Computed values

fluorinated monoclinic HfO2(001), with 7.6 bridging F per nm², C atom (in C5HF6O2; bonded to 3 F and C; C-F 1.33 to 1.34 Å, C-C 1.54 Å) of reacted hexafluoroacetylacetone (enol) (split into C5HF6O2 (on Hf) and H (on O)), coverage 0.95 per nm²
functional: PBEsol ΔSCF on r2SCAN+rVV10 geometries
remark: its lab check passed, but had no case like this; one of several forms of this termination; the surface is metastable, as it has a lower form; other products may be lower
core-level C 1s binding energy (from the vacuum level of the adsorbate-free surface, calibrated to one measured line): 297.77 eV

α-cristobalite SiO2(101) with 2.4 OSiMe3 and 2.4 OH per nm², C atom (in C5H5F3O2; bonded to H and 2 C) of reacted trifluoroacetylacetone (enol) (turned into C6H8F3O2 (with CH3 from the slab, on Si)), coverage 0.61 per nm²
functional: HSE06 ΔSCF on r2SCAN+rVV10 geometries
remark: its lab check passed, but had no case like this; one of several forms of this termination; other products may be lower
core-level C 1s binding energy (from the vacuum level of the adsorbate-free surface, calibrated to one measured line): 289.04 eV